Calculated properties

crystal & space group & case & functional & remark & result \\
\hline
solid Lu(phen)(acac)3 & - & P21/c molecular solid, 4 f.u. in each primitive cell, hypothetical packing borrowed from the analogous erbium compound & PBE0-D4//rev-vdW-DF2 & the same calculation in rev-vdW-DF2 missed its lab check on differences between like compounds & static sublimation energy without vibrational contributions 179.8 kJ/mol; sublimation enthalpy at 298 K from the static energy with a −2RT correction 174.9 kJ/mol; change in D4 dispersion energy on sublimation (static, gas minus crystal) 172.6 kJ/mol \\
splitting of surface-bound N$_2$H$_4$ into 2 surface-bound NH$_2$ fragments on the (0001) face of ruthenium already carrying 2.0 CH$_2$CHCHCH$_2$ per square nanometer & - & supercell area of 1.02 nm² & optB88-vdW//rev-vdW-DF2 & the same calculation in rev-vdW-DF2 missed its lab check on clean surfaces' barriers & transition-state energy relative to the adsorbed reactant 0.32 eV; E$_a$,rev (from separately adsorbed products) 2.23 eV; coverage-induced shift of the transition-state energy from its clean-surface value, both relative to the gas phase 0.54 eV \\
bare p(2×2)-reconstructed Si$_{0.5}$Ge$_{0.5}$(100) surface with buckled dimers & - & one impact of a neutral 15 eV Ar atom, incidence along the surface normal, impact parameter 0.80 Å with respect to first-layer Ge and 1.81 Å with respect to Ge at 1.5 Å depth, surface temperature 0 K, depth counted downward from the top host atom & r²SCAN molecular dynamics & one trajectory, not a mean & slab kinetic energy at 246.9 fs 4.29 eV; slab kinetic energy at 540.9 fs 2.74 eV \\
W2C & P-31m & Pd migration by the interstitial mechanism & r2SCAN meta-GGA & not checked against measurements & migration energy in the (001) plane 1.74 eV; migration barrier in all three dimensions 3.09 eV; highest saddle-point energy along the Pd diffusion path relative to bulk Pd 5.92 eV \\
β-Si3N4(0001) with 6.0 NH2 and 6.0 NH per nm² & - & reaction N-Zr(NH2)2(NMe2)* + NH3 → N-Zr(NH2)3* + HNMe2 (co-reactant's ligand exchange; following N-H* + Zr(NMe2)4 → N-Zr(NMe2)3* + HNMe2 and then N-Zr(NMe2)3* + NH3 → N-Zr(NH2)(NMe2)2* + HNMe2 and then N-Zr(NH2)(NMe2)2* + NH3 → N-Zr(NH2)2(NMe2)* + HNMe2; the grafted Zr is bonded to one N, one NH and one NH2 of the surface), 1.50 nm² cell & transition-state theory on HSE06-D3(BJ)//r²SCAN+rVV10 & r2SCAN+rVV10 missed its lab check on barriers; the products lie above the transition state & log10 of the reaction rate per free site (s⁻¹) from the gas phase at 1 Torr and 100 °C -0.6; log10 of the reaction rate per free site (s⁻¹) from the gas phase at 1 Torr and 200 °C -0.1; log10 of the reaction rate per free site (s⁻¹) from the gas phase at 1 Torr and 300 °C 0.3; log10 of the reaction rate per free site (s⁻¹) from the gas phase at 1 Torr and 400 °C 0.6; log10 of the rate constant (s⁻¹) for reaction from the adsorbed state at 100 °C 1.3; log10 of the rate constant (s⁻¹) for reaction from the adsorbed state at 200 °C 3.7 \\
rutile tin dioxide & P4$_2$/mnm & Rh$_{Sn}$, most stable configuration of each charge state & r2SCAN meta-GGA & not checked against measurements & relaxation volume in charge state 0 -4.5 Å³ \\
amorphous In-Ga-Zn-O (In:Ga:Zn = 1:4:1) & - & H atom (neighbours Ga at 1.66 Å (which has 3 O), Ga at 1.84 Å (4 O); nearest O at 2.69 and 2.72 Å) at an O vacancy holding one H (charge 0; as H on metal; the missing O was bonded to 1 In and 2 Ga; nearest metals Ga at 1.7 Å, Ga at 2.1 Å, In at 3.0 Å, Ga at 3.2 Å and Ga at 3.3 Å) & HSE06 on r²SCAN geometries & not checked against measurements; a learned potential made the glass; it may ionize in a larger cell; this form is never the stable one in HSE06 & ¹H isotropic hyperfine coupling constant 7.4 MHz; ¹H hyperfine coupling tensor principal component (smallest in magnitude) 5.3 MHz; A$_{mid}$(¹H) (hyperfine principal value of intermediate magnitude) 5.8 MHz; strongest principal hyperfine coupling to the hydrogen-1 nucleus 11.2 MHz \\
thermal Mo ALD on Mo(321) using Mo((CH$_3$)$_3$CN)2(N(CH$_3$)$_2$)2 followed by O$_2$ and then H$_2$ & - & doses: 10 Pa for 2 s then 100 Pa for 10 s then 100 Pa for 10 s, with 5 s purges & a mean-field microkinetic model on RPBE//rev-vdW-DF2 (worse than guessing on published processes) & this model missed its lab check; every site acts as a step edge in the model; the model has no sink for the precursor's carbon, so any that stays limits growth; saturation is unsure, as dense layers rebuild the surface; no growth of Mo, with solid Mo4O11 favoured; that may be false, as this functional puts deposition too far uphill & net Mo loading per cycle at T = 400 °C -0.015 atoms/nm² \\
zirconium trialuminide & I4/mmm & O$_{i}$-V$_{Al}$ pair, Al vacancy on the 4d site, D0_23 structure & r2SCAN meta-GGA & - & ΔV$_{rel}$, 200-site supercell 5.7 Å³; shortest defect–Al distance 1.90 Å; distance from the O defect atom to the center of the vacant site 2.24 Å; Q$_{Bader}$(O), defect atom -1.86 e \\
a-Ga$_2$O$_3$ & - & reaction Ga-O + HF → Ga-F + H-O of one molecule with one Ga-O bond, for one 1.84 Å Ga–O bond chosen for its low-energy transition state, attacked Ga coordinated by 4 O, leaving O by 3 Ga, Ga–O–Ga angles 94° and 118° to that bond & transition-state theory on r²SCAN+rVV10 & not checked against measurements; a learned potential made the glass; the attacked bond doesn't fully break; no tunnelling or back reaction & base-10 logarithm of the ZPE-inclusive rate prefactor in s⁻¹ at 25 °C 13.2; base-10 logarithm of the ZPE-inclusive rate prefactor in s⁻¹ at 400 °C 12.9; base-10 logarithm of the ZPE-inclusive rate prefactor in s⁻¹ at 900 °C 12.8 \\
amorphous SiO$_2$ with 1.4 × 10¹⁴ free OH groups/cm² & - & etch step (*O)SiF3 + HF(g) + NH3(g) → *OH + NH3(g) + SiF4(g) (HF breaking the last Si-O back bond, with NH3 as the proton's relay; once the site has reacted with 2 HF), reaction site: Si, initial bonds to F: 1.56, 1.57 and 1.58 Å, to O: 1.59 Å, bond broken: 1.59 Å, cell area: 1.45 nm² & HSE06-D3(BJ)//r²SCAN+rVV10 with a CCSD(T) cluster correction & not checked against measurements; one patch of a glass that a learned potential made; one site of one small amorphous model; the surface is metastable, as it has a lower form & energy of co-adsorption of both molecules prior to reaction (exothermic negative) -1.29 eV; E(separated products) − E(separated reactants) 0.09 eV \\
the reaction SiF3N(CH3)2* → N(CH3)2* + SiF3* on Si-terminated Mo5Si3(110) & - & - & r²SCAN+rVV10//rev-vdW-DF2 & not checked against measurements & reaction energy for separately adsorbed reactants and products -1.07 eV \\